Calculated properties

| Compound | Symmetry | Functional | Volume per atom [Å³/atom] |
|---|---|---|---|
| ordered AgInTe$_{1.75}$Se$_{0.25}$ | P1 | DFT (PBEsol) | 32.4 |
| Y3Te2S2 | C2/m | DFT (r2SCAN) | 28.0 |
| SnCa$_{2}$S$_{4}$ | Pbam | DFT (r2SCAN) | 22.9 |
| ZnPSeS2 | C2/m | rVV10 | 21.8 |
| ordered CaSnSe$_{1.5}$S$_{0.5}$ | I4/mmm | DFT (r2SCAN) | 26.2 |
| ZnSnSb2 | I-42d | DFT (PBEsol) | 31.1 |
| AlScGe | P4/nmm | DFT (r2SCAN) | 17.9 |
| Au$_{12}$Mo$_{2}$Cr | I4/m | DFT (r2SCAN) | 17.2 |